DFT results

With harmonic transition-state theory on r²SCAN+rVV10//rev-vdW-DF2, we obtain for CH3OH* + F* → CH3O* + HF* on W(110) (remark: the same calculation in rev-vdW-DF2 missed its lab check on barriers) a log10 of the reverse rate constant in s⁻¹ at 300 °C, per site at unit coverages of 9.6.

With LAK with a full core hole on r²SCAN geometries, we obtain for an O atom (neighbours Ga at 1.84 Å (which has 4 O), In at 2.10 Å (6 O), In at 2.17 Å (6 O); 2.51 Å from the defect) at an O vacancy (charge 0; the missing O was bonded to 1 In and 2 Ga; nearest metals Ga at 1.5 Å, In at 1.9 Å, Ga at 2.4 Å, Ga at 2.7 Å and Ga at 3.5 Å) in amorphous InGaO_x (In/Ga = 3/1) (1 eV broadening applied, energy calibrant: measured ZnO peak) (remark: not checked against measurements; a learned potential made the glass) a cross section at the 1st of 5 maxima in the O K-edge NEXAFS spectrum of 0.73 Mb, an O K-edge XANES peak height (absolute cross section, 2nd of 5 peaks) of 0.74 Mb, an O K-edge XAS peak height (absolute cross section, 3rd of 5 peaks) of 0.83 Mb, a σ_abs at the 4th of 5 O K-edge maxima of 0.49 Mb and a σ_abs at the 5th of 5 O K-edge maxima of 0.44 Mb.

With harmonic transition-state theory on r²SCAN+rVV10//rev-vdW-DF2, we obtain for the splitting of CHOH* into CH* and OH* on the NbSi2(10-12) surface with silicon as the outermost layer (remark: the same calculation in rev-vdW-DF2 missed its lab check on barriers) a log10 of the reverse rate constant in s⁻¹ at 300 °C, per site at unit coverages of -10.9.

Calculations on intergranular B in bcc Mo (Σ19 (116)[1-10] symmetric tilt boundary) (interstitial segregant, 3.27 atoms/nm² of boundary) with LAK + Landauer transport (remark: the same calculation in r2SCAN missed its lab check on pure metals' clean boundaries; may not be converged) yield an increase in resistance-area product over the clean boundary of 0.066 fΩ m², a resistance-area product of 0.962 fΩ m², a mean electron reflectance of 53.5 % and an areal Landauer conductance of 0.5559 ×10¹⁵ S/m².

With PBEsol ΔSCF on r²SCAN+rVV10 geometries, we obtain for a C atom (bonded to 3 H and O; C-O 1.43 Å; one of 2 alike) of intact adsorbed Hf(OMe)4 on amorphous SiO2 with 4.1 Si-CH3 per nm² (coverage 0.69 per nm²) (remark: not checked against measurements; one small patch, and a learned potential made the glass) a C 1s core-level shift vs. C bonded to 3 H and O in gaseous hafnium tetramethoxide of -0.47 eV.

With r²SCAN+rVV10, we obtain for La-doped wurtzite GaN with La on 33.3% of cation sites ((0001) film, in-plane biaxial strain +3%, a single quasi-random Ga32La16N48 configuration) (remark: not checked against measurements) a √(C_33^D/ρ) of 5.89 km s⁻¹.

With optB88-vdW//rev-vdW-DF2, we obtain for the reaction Me-amd* + HCOOH* → HMe-amd* + HCOO* on Ru(10-11) (HMe-amd: N,N'-dimethylacetamidine, Me-amd: N,N'-dimethylacetamidinate) (remark: not checked against measurements) a reaction energy with each species adsorbed separately of -0.65 eV.

Calculations on the reaction SiMe3Cl → C3H8ClSi* + H* (by C-H scission, with the H going to the surface's N; SiMe3Cl = chlorotrimethylsilane) on clean TiN(100) (in-plane cell area 1.16 nm²) with r²SCAN+rVV10 (remark: its electronic state is in doubt) yield a q_Bader of the reacting Ti atom at the transition state of 1.86 e, a q_Bader of the reacting N atom at the transition state of -1.74 e, a q_Bader of the reacting C atom at the transition state of -1.20 e and a q_Bader of the reacting H atom at the transition state of 0.34 e.